First-principles data

transition-state theory on optB88-vdW//r2SCAN+rVV10 predicts that the reaction Hf(NMe2)4 → HfC8H24N4(H)* (in which the surface's O-H bond parts, with what it took from the surface in brackets; Hf(NMe2)4 = tetrakis(dimethylamido)hafnium) at a full inhibitor layer of butyltrihydroxysilane (bound by Si(nBu)(OH)3 + OH* → SiC4H11O3* + H2O; 4.2 per nm²) on amorphous HfO2 with 6.7 OH per nm² (1.19 nm² cell, gas at 10 Pa) (remark: not checked against measurements; from a constrained structure, not a true saddle; one patch of a glass that a learned potential made; the product can fall back, so it assumes a further step that takes 1 s; the reference layer relaxed to a lower form; the top may be a constrained point on the way into the layer; with estimated vibrations) has a log10 of the site-normalized net reaction rate in s⁻¹ at 150 °C, with competing channels neglected of -8.8, a log10 of the site-normalized net reaction rate in s⁻¹ at 250 °C, with competing channels neglected of -10.2 and a log10 of the site-normalized net reaction rate in s⁻¹ at 350 °C, with competing channels neglected of -11.9. transition-state theory on rev-vdW-DF2//r2SCAN+rVV10 predicts that the reaction Hf(MeCp)2Me2 → Hf(MeCp)Me2* + MeCp* (Hf(MeCp)2Me2 = dimethylbis(methylcyclopentadienyl)hafnium) at a full inhibitor layer of butanethiol (bound by BuSH → C4H9S* + ½ H2; 5.7 per nm²) on bare Ru(0001) (1.57 nm² cell, gas at 10 Pa) (remark: not checked against measurements; a surface atom is drawn up, over an unknown barrier; from a constrained structure, not a true saddle; the final products' energy is unknown; the top may be a constrained point on the way into the layer; with estimated vibrations) has a log10 of the site-normalized net reaction rate in s⁻¹ at 150 °C, with competing channels neglected of -81.0, a log10 of the site-normalized net reaction rate in s⁻¹ at 250 °C, with competing channels neglected of -66.1 and a log10 of the site-normalized net reaction rate in s⁻¹ at 350 °C, with competing channels neglected of -56.0.